DFT-LDA predicts that the monoclinic Ba2PdPH (010) surface (P2_1/m) (t_film = 6.6 Å) has a calculated electronic band gap of 0.84 eV.

GGA-PBEsol gives monoclinic TiPtS3O (Cm) a calculated electronic band gap of 0.00 eV.

HSE gives SrLaO4 (Cm) a calculated electronic band gap of 0.00 eV.

HISS predicts that Ag4Cu (C2/c) has a calculated electronic band gap of 0.00 eV.

HSE predicts that the hexagonal Y2CS (11-20) surface (P6_3/mmc) (t_film = 7.3 Å) has a calculated electronic band gap of 1.60 eV.

r²SCAN gives a (001) surface slab of Ti3Ni (roughly 8 Å in thickness, outermost Ni sites occupied by Cu) a calculated electronic band gap of 0.00 eV.

BEEF-vdW gives the tetragonal BaScAs (101) surface (P4/nmm) (t_film = 7.9 Å) a calculated electronic band gap of 0.00 eV.

HSE gives the monoclinic W2CoNi (010) surface (C2/m) (t_film = 4.2 Å) a calculated electronic band gap of 0.00 eV.

vdW-DF2 gives the cubic NiCuAl2 (110) surface (Fm-3m) (t_film = 6.2 Å) a calculated electronic band gap of 0.00 eV.

optB86b-vdW predicts that Hf2Rh2Au (P4/mbm) has a calculated electronic band gap of 0.00 eV.

HSE predicts that monoclinic In3Al2As5 (C2/m) has a calculated electronic band gap of 0.00 eV.

SCAN+rVV10 predicts that the monoclinic Tl2ReCl2Br4 (110) surface (C2/m) (t_film = 11.5 Å) (remark: not the ground state) has a calculated electronic band gap of 1.47 eV.

GGA-PBEsol gives a (10-10) surface slab of TiCoGe (~10 Å thick, indexed on the ordered crystal's axes, outermost Co replaced by Pd) a calculated electronic band gap of 0.00 eV.

HSE predicts that the monoclinic WTi3Mo2C6 (110) surface (C2/m) (t_film = 8.6 Å) has a calculated electronic band gap of 0.00 eV.

r²SCAN gives the (101) surface of Ti2Rh4Ni2B (I4/mmm) (17.7 Å film) a calculated electronic band gap of 0.00 eV.

HSE predicts that a (11-20) surface slab of tungsten semicarbide (W2C) (roughly 10 Å in thickness, outermost W sites occupied by Nb) has a calculated electronic band gap of 0.00 eV.

HSE predicts that the cubic Nb2VW (110) surface (Fm-3m) (t_film = 6.7 Å) has a calculated electronic band gap of 0.00 eV.

LDA+U gives the (010) surface of Mg5VO6 (C2/m) (13.4 Å film) a calculated electronic band gap of 0.00 eV.

r2SCAN+D3(BJ) predicts that the orthorhombic Y2Rh2Zn (010) surface (Immm) (t_film = 5.8 Å) has a calculated electronic band gap of 0.00 eV.

optB86b-vdW gives orthorhombic Ru2In3Pb (Fmmm) a calculated electronic band gap of 0.00 eV.

HSE gives monoclinic ScGaSi2O7 (C2) a calculated electronic band gap of 6.11 eV.

GGA-PBEsol predicts that the (10-10) surface of Ba6Pt2Au (P-31m) (20.5 Å film) has a calculated electronic band gap of 0.00 eV.

HSE gives the (001) surface of ScW (P4/nmm) (15.0 Å film) a calculated electronic band gap of 0.00 eV.

r²SCAN gives LaNiGe3 (I4mm) a calculated electronic band gap of 0.00 eV.

HSE gives tetragonal Rb2NiCl5 (I4mm) a calculated electronic band gap of 1.75 eV.

TM gives monoclinic CaAgGa4 (C2/m) a calculated electronic band gap of 0.00 eV.

BLYP predicts that NaLi3S4 (C222) has a calculated electronic band gap of 1.66 eV.

HSEsol predicts that orthorhombic W3Mo3Al2 (Pmm2) has a calculated electronic band gap of 0.00 eV.

r²SCAN predicts that tetragonal InAl4PSb4 (I-4) has a calculated electronic band gap of 1.50 eV.

HSE06@PBE gives the monoclinic Al2PN (010) surface (Cm) (t_film = 15.6 Å) a calculated electronic band gap of 3.19 eV.

HSE predicts that the rhombohedral Ru2CoNi (11-20) surface (R-3m) (t_film = 5.2 Å) has a calculated electronic band gap of 0.00 eV.

HSE06+D3(BJ) predicts that rhombohedral Sc2PTe2 (R-3m) has a calculated electronic band gap of 0.00 eV.